amorphous Ti50Zr36Si14 oxide
functional: r2SCAN+rVV10
remark: a learned potential made the glass
average O Born effective charge Z*: -2.47 e
average Si Born effective charge Z*: 3.89 e
average Ti Born effective charge Z*: 4.94 e
average Zr Born effective charge Z*: 5.37 e